{"formula": "amorphous indium gallium zinc oxide with an atomic ratio of In:Ga:Zn = 2:1:1", "case": "In atom (neighbours O at 2.05, 2.07, 2.19, 2.19 and 2.35 Å; nearest metal In at 3.21 Å; 2.08 Å from the defect) at an O vacancy (charge +2; the missing O was bonded to 1 In and 2 Ga; nearest metals In at 2.1 Å, Ga at 2.6 Å, Ga at 2.7 Å, Zn at 3.2 Å and In at 3.3 Å)", "xc": "LAK on r2SCAN geometries", "remark": "such values missed their lab check, which had only other elements; a learned potential made the glass", "indium-115 quadrupolar coupling C_Q [MHz]": -355, "quadrupolar asymmetry parameter ηQ": 0.86}
{"formula": "pristine anatase TiO2(101)", "case": "ordered monolayer of the carboxylic acid C12H24O2 (R-COOH → RCOO* + H*, R = undecyl, H* on a surface anion), surface density 5.17 molecules per nm², 2 in each cell", "xc": "optB88-vdW on rev-vdW-DF2 geometries", "remark": "not checked against measurements", "reaction energy per molecule relative to the uncoated surface and gas-phase molecules (negative = favorable) [eV]": -2.59}
{"formula": "two-atom system of uncharged He and Cr in free space", "case": "spin treatment: unrestricted, state: lowest found", "xc": "scalar-relativistic r2SCAN", "spin-squared expectation value ⟨S²⟩ at 0.25 Å": 2.00, "spin-squared expectation value ⟨S²⟩ at 0.3 Å": 2.00, "spin-squared expectation value ⟨S²⟩ at 0.35 Å": 2.00, "spin-squared expectation value ⟨S²⟩ at 0.4 Å": 2.00, "spin-squared expectation value ⟨S²⟩ at 0.45 Å": 0.00, "spin-squared expectation value ⟨S²⟩ at 0.5 Å": 0.00}
{"formula": "gaseous ZrH3Cl", "case": "name: chlorotrihydridozirconium", "xc": "ωB97M-V//ωB97X-D3(BJ)", "E(cation//rearranged cation) − E(cation//neutral) [eV]": -2.93, "ΔE_relax (anion, neutral geometry → anion geometry) [eV]": -0.26}
{"formula": "Ta adatom on a free-standing 1H-NbS2 monolayer containing a single top-layer S vacancy", "case": "adsorption site on approach from below", "xc": "rev-vdW-DF2", "Bader effective charge of Ta, positive for electron loss [e]": 1.27, "Hirshfeld atomic spin moment, Ta [μB]": 0.00, "spin moment of the whole cell (N↑ − N↓) [μB]": 0, "shortest Ta–S interatomic distance [Å]": 2.26, "shortest Ta–Nb interatomic distance [Å]": 2.91}
{"formula": "Cl at the fcc Cu Σ7 (321)[-111] symmetric tilt GB", "case": "Γ = 1/0.96 atoms/nm²", "xc": "RPBE", "remark": "only its sign in r2SCAN was checked against measurements", "free-surface minus interface segregation energy per solute atom (Rice-Wang, negative = embrittling), with the most stable site on either fracture surface [eV]": -2.87}
{"formula": "C-H bond scission in adsorbed CH to give C* + H* on Hf/N-terminated HfN(100)", "xc": "RPBE//rev-vdW-DF2", "remark": "not checked against measurements; the program warned about an electronic state", "ΔE of reaction with adsorbates at infinite separation [eV]": 0.05}
{"formula": "step Ti(CH3)Cl3* + H* → TiCl3* + CH4* on the Al-terminated γ-TiAl(110) surface", "xc": "RPBE//rev-vdW-DF2", "remark": "a much lower path may exist", "energy barrier measured from the isolated adsorbed reactants [eV]": 1.28}
{"formula": "CHC* + O* -> C2* + OH* on Rh (111)", "xc": "harmonic transition-state theory on RPBE//rev-vdW-DF2", "200 °C forward rate constant per site at unit coverages, log10(k/s⁻¹)": -3.7, "300 °C forward rate constant per site at unit coverages, log10(k/s⁻¹)": -0.7, "400 °C forward rate constant per site at unit coverages, log10(k/s⁻¹)": 1.4, "300 °C reverse rate constant per site at unit coverages, log10(k/s⁻¹)": 6.6}
{"formula": "TiF3 adsorbate on the silicon-terminated (111) face of C54-structured TiSi2 already covered by 8.8 additional silicon atoms per square nanometer", "case": "supercell area of 1.36 nm²", "xc": "rev-vdW-DF2", "net adsorbate charge (Bader partitioning of the electron density) [e]": 0.17, "ΔΦ (after minus before adsorption) [eV]": 0.30, "largest harmonic frequency of the adsorbed species [cm⁻¹]": 734}
{"formula": "(111) face of silicon with one hydrogen atom chemisorbed on each outermost atom", "case": "gain peak (mostly the antisymmetric deformation of CH3 bonded to Si) in the infrared difference spectrum (after less before, reacting groups only, field normal to the surface, 20 cm-1 line width) of the step Si-H* + SiMe3(NMe2) → Si-SiMe3* + HNMe2, 1.2 nm² surface cell", "xc": "r2SCAN+rVV10", "remark": "the product may have lower forms", "harmonic normal-mode frequency [cm⁻¹]": 1452}
{"formula": "monoclinic O2Zr", "sg": "P2_1/c", "case": "C_O–C_O center, most stable configuration of each charge state", "xc": "hybrid DFT (HSE06)", "remark": "its two charges lie on unlike sites or axes; not checked against measurements", "(+/0) charge transition level above the VBM [eV]": 3.68, "pressure derivative of the (+1/0) level position above the valence-band maximum [meV/GPa]": 39, "pressure derivative of the (+1/0) level depth below the conduction-band minimum [meV/GPa]": -43}
{"formula": "zinc-blende GaP", "case": "B_P, defect charge -2, concentration 1e20 cm⁻³, carrier-phonon scattering not included", "xc": "r2SCAN + T-matrix and Boltzmann transport", "remark": "this method missed its lab check on dopants that give free carriers; the defect's scattering is probably a little low", "average phonon-defect scattering rate at 0.5 THz [ns⁻¹]": 0.0014, "average phonon-defect scattering rate at 1 THz [ns⁻¹]": 0.028, "average phonon-defect scattering rate at 1.5 THz [ns⁻¹]": 0.14, "average phonon-defect scattering rate at 2 THz [ns⁻¹]": 0.76, "average phonon-defect scattering rate at 3 THz [ns⁻¹]": 23}
{"formula": "Al(CH3)2Cl2 adsorbed on the Al-terminated RuAl(100) surface", "xc": "rev-vdW-DF2", "remark": "this method missed its lab check", "E_form using solid Al and CH4, HCl and H2 gases as references [eV]": -3.44}
{"formula": "monoclinic HfO2", "sg": "P21/c", "case": "interstitial Fe, charge +1, spin 3/2, about Ci symmetry, nucleus: O with 4 Hf at 2.16 to 2.26 Å, 3.11 Å from the atom with the most spin, mean of 2 alike", "xc": "hybrid DFT (HSE06)", "remark": "the sign means little, as η is near 1", "CQ(¹⁷O) [MHz]": 0.56, "electric field gradient asymmetry parameter": 0.92}
{"formula": "amorphous indium gallium zinc oxide with an atomic ratio of In:Ga:Zn = 5:1:6", "case": "O atom (bonded to 1 In and 3 Zn; 2.51 Å from the defect) at interstitial H (charge -1; as H on metal; nearest metals Zn at 1.7 Å, Zn at 1.7 Å, Zn at 1.8 Å, In at 2.9 Å and Zn at 3.3 Å)", "xc": "HSE06 on r2SCAN geometries", "remark": "such values missed their lab check; a learned potential made the glass; usually not the lowest form at this charge; includes a lasting rearrangement of the glass", "C_Q(¹⁷O) [MHz]": 2.95}